DFT results

Calculations on a freestanding Hf0.5Zr0.5O2 membrane with (100) faces and 6 cation layers, derived from the monoclinic P21/c polymorph (alternating Hf/Zr layers, coverage of 1 NH3 per 27 Å² surface cell on each side) with LDA on r²SCAN+rVV10 geometries (remark: not checked against measurements; sensitive to the arrangement of H) yield an absolute difference in E_vac between the top and bottom surfaces of 0.00 eV.

Calculations on a Pca2_1 HfO2 (100) slab in vacuum (6 cation layers) (polar axis: c, adsorbed H2O: 1 per face, cell area: 25 Å²) with HSE06 on r²SCAN+rVV10 geometries (remark: not checked against measurements; sensitive to the arrangement of H) yield an absolute difference in E_vac between the top and bottom surfaces of 0.00 eV and an ionization energy shift with respect to the bare film (referenced to the bulk band edge, average of both faces) of -0.81 eV.

With r²SCAN on r²SCAN+rVV10 geometries, we obtain for a free-standing (011) film of 8 cation layers cut from monoclinic (P21/c) ZrO2 (with 1 × (O replaced by NH) on each face per 38 Å² cell) (remark: not checked against measurements; sensitive to the arrangement of H) an absolute difference in E_vac between the top and bottom surfaces of 0.00 eV.

With r²SCAN on r²SCAN+rVV10 geometries, we obtain for a β-Ga2O3(100) slab in vacuum (6 cation layers, bulk space group C2/m) (4 H2O adsorbed per side per 35 Å², (2×1) surface unit cell, indices of the 12.2 × 3.0 × 5.8 Å bulk cell) (remark: not checked against measurements; some molecules are loosely bound and turn easily; sensitive to the arrangement of H) an absolute difference in E_vac between the top and bottom surfaces of 0.01 eV.

With r²SCAN on r²SCAN+rVV10 geometries, we obtain for a freestanding (101)-oriented rutile TiO2 (P42/mnm) film 6 cation layers thick (2×1 surface unit cell, area 50 Å², HF adsorbed on both sides, 2 on each) (remark: not checked against measurements; sensitive to the arrangement of H) an absolute difference in E_vac between the top and bottom surfaces of 0.00 eV.